Ni(CH3NC(CH3)NCH2)(Me-amd) adsorbed on Ni/Si-terminated NiSi(010) (axes b < a < c), Me-amd: N,N'-dimethylacetamidinate by rev-vdW-DF2 (remark: the surface itself rearranges) → r_max(Ni–N), adsorbate-internal bonds 2.00 angstrom